DFT results

Formula; System; Method; Remark; Ir 4f7/2 binding energy (referenced to the Fermi level, calibrated to one measured line) [eV]; Ir 4f7/2 BE shift from the substrate signal [eV]
Ir(111), with a quarter layer of O in fcc hollows (2×2); "surface Ir atom (bonded to H and 9 Ir, and to Al of the adsorbate; 1.1 Å below the adsorbate-free surface's top heavy atom) beside reacted AlHMe2 (split into CH3Al (on Ir and O), H (on Ir) and CH3 (on O)), coverage 0.98 per nm²"; PBEsol ΔSCF on r²SCAN+rVV10 geometries; "its lab check passed, but had no case like this; other products may be lower"; 60.54; -0.27